Crystal & Case & Functional & Bond length H-Si (at the defect, 64-site cell, one k-point) [Å] \\
\hline
Si-I & Sn–H defect pair (Sn$_{Si}$–H$_{i}$), charge state +1, Cs symmetry & HSE06 at r²SCAN's lattice & 1.527 \\